Computed values

Task: estimate the PBE result for spinel Ni3O4 (at p = 8 GPa).
Answer: computed band gap 0.00 eV